Simulation summary

Zr2NbC3 [I4/mmm] by DFT-LDA -> average volume per atom 12 Å³ per atom
RhCu2Al4 [Cmmm] by GGA-PBEsol -> average volume per atom 14 Å³ per atom